DFT results

## Co at the Cu(111)/Ta₂N(0001) coincidence interface (trigonal Ta₂N, Ta-terminated), area per solute 0.72 nm², supercell with 13:9 surface cells, rotation angle 13.9°, in-plane strains in Ta₂N of -1.2% and -1.2%
r2SCAN meta-GGA results
remark: not checked against measurements; an idealized interface, with no sites tried inside the Ta2N; the conductor would break within itself first
free-surface segregation energy, solute on the Ta₂N fracture surface, referenced to a substitutional site in bulk copper (negative if bound): -0.20 eV